compound  space group  method  shear modulus [GPa]  modulus of elasticity in tension [GPa]
ZnGa2SnP4  I-42m  DFT-r2SCAN  50  124
TiReSi  P-62m  DFT-r2SCAN  143  357
SnSb2Te3  P3m1  r2SCAN+rVV10  24  60
Sr7Mn4O13  P21/c  r2SCAN+U  54  135
HfN5Sc4  R-3m, rhombohedral  DFT-r2SCAN  175  417
AcFO  F-43m, cubic  DFT-r2SCAN  50  132
STeTi  P3m1, trigonal  r2SCAN+D4  20  49
In2Li2S6Si  Cc, monoclinic  DFT-r2SCAN  19  47